Formula, Symmetry, Case, Theory, Shortest distance between the two P atoms [Å]
Sn12Sr3P2Se13, P1, dopants far apart, r²SCAN, 6.071
W2Ir2PO9, P1, two solute atoms near each other, r²SCAN, 2.176